{"compound": "tetragonal CuNi2Si6Tb", "space_group": "No. 129", "system": "element: Ni", "method": "r2SCAN", "average screening contribution to the Ni 2p3/2 shift [eV]": 0.10}
{"compound": "Ca3NiN", "space_group": "Cmcm", "system": "element: Ni", "method": "r2SCAN", "average screening contribution to the Ni 2p3/2 shift [eV]": -0.02}
{"compound": "cubic InNdNi4", "space_group": "No. 216", "system": "element: Ni", "method": "r2SCAN", "average screening contribution to the Ni 2p3/2 shift [eV]": -0.27}
{"compound": "tetragonal LaN2Ni2", "space_group": "No. 119", "system": "element: Ni", "method": "r2SCAN", "average screening contribution to the Ni 2p3/2 shift [eV]": -0.60}
{"compound": "hexagonal LaNiP", "space_group": "No. 194", "system": "element: Ni", "method": "r2SCAN", "average screening contribution to the Ni 2p3/2 shift [eV]": -0.02}
{"compound": "AcNi2Sb2", "space_group": "P4/nmm", "system": "element: Ni", "method": "r2SCAN", "average screening contribution to the Ni 2p3/2 shift [eV]": -0.08}